Within HSE, orthorhombic Sr2BN2F (space group Pnma) is found to have a calculated widest gap near the Fermi level of 3.741 eV and a calculated gap between filled and empty levels of 3.741 eV.